Calculated properties

| Formula | Space group | Theory | E_form [eV per atom] |
|---|---|---|---|
| BaAgGe | P6₃/mmc | DFT (r2SCAN) | -0.45 |
| ordered Mg₀.₇₅Cd₀.₂₅S | Pm-3m | DFT (r2SCAN) | -1.42 |
| rhenium triboride | P-6m2 | DFT-PBEsol | -0.33 |
| Cs₂GeCl₄ | Pnma | r²SCAN+rVV10 | -1.80 |
| Ba₄Ag₃Si₂₀ | Pm-3n | MS2 | -0.14 |
| LaAl₃C₃ | P-6m2 | DFT (r2SCAN) | -0.30 |
| Na₂AlWO₅F | Imma | DFT (r2SCAN) | -2.61 |
| Al3AsS3 | Cmc21 | DFT (r2SCAN) | -1.05 |
| Hf₄TlC₂Bi₃ | P-3m1 | DFT (r2SCAN) | -0.57 |
| NaSnP | R-3m | r²SCAN+rVV10 | -0.27 |
| Fe6Sn2B | P-62m | DFT (r2SCAN) | 0.09 |
| Cu₅Al₅GeO₁₂ | Pm | r²SCAN+U+rVV10 | -2.29 |